[rMS-RPBEl] S2Se4TiZr2 (P3m1) (remark: doubtful: it includes the strain energy of another functional's geometry): formation energy = -1.3 eV/atom
[DFT-PBEsol] Hf3TaAl2C2 (P-3m1), P-3m1 order with 17% unlike pairs: formation energy = -0.7 eV/atom
[optPBE-vdW] BaMoSe3 (P63/mmc): formation energy = -1.1 eV/atom
[WC] Cr2Ga (I4/mcm): formation energy = 0.2 eV/atom
[r²SCAN+D3(BJ)] AlAs2Ga3Sb2 (R3m) (remark: doubtful: it includes the strain energy of another functional's geometry): formation energy = -0.3 eV/atom
[AM05] MgCd5S4Te2 (P3m1): formation energy = -0.6 eV/atom
[DFT-r2SCAN] Gd3MgO (R-3m): formation energy = -1.2 eV/atom
[DFT-HSE06] CrNTi2 (P63/mmc) (remark: doubtful: it includes the strain energy of another functional's geometry): formation energy = -0.8 eV/atom
[r²SCAN-L] MoO4Pb (I41/amd): formation energy = -1.9 eV/atom [experiment: MoO4Pb (wulfenite, I41/a): formation enthalpy -1051.9 kJ/mol, or -1.817 eV/atom (298.15 K)]
[DFT-HSE06] Co6Cu5Nb (Cmmm) (remark: doubtful: it relaxed to a cell whose proportions differ from the given one's by over 8%): formation energy = 0.0 eV/atom
[vdW-DF-cx] Au6Ca2In (Fm-3m) (remark: doubtful: it includes the strain energy of another functional's geometry): formation energy = -0.4 eV/atom
[MACE-MPA-0 (machine-learned potential)] Al2Hf2Ni3Pt (P3m1): formation energy = -0.8 eV/atom
[r²SCAN-L] Ga3Zn (Cmmm) (remark: doubtful: it includes the strain energy of another functional's geometry): formation energy = 0.1 eV/atom
[DFT-HSE06] In3Rh2Ti3 (P-62m) (remark: doubtful: it includes the strain energy of another functional's geometry): formation energy = -0.6 eV/atom
[AM05] C2Sc2Ta (C2/c) (remark: doubtful: it includes the strain energy of another functional's geometry): formation energy = -0.6 eV/atom
[DFT-r2SCAN] Cu3In2 (P-3m1): formation energy = 0.0 eV/atom